DFT results

* CmIrO4 (P2_1/c): r2SCAN meta-GGA average Bader charge of Cm 2.22 e, avg. Bader charge (Ir) 2.02 e, avg. Bader charge (O) -1.06 e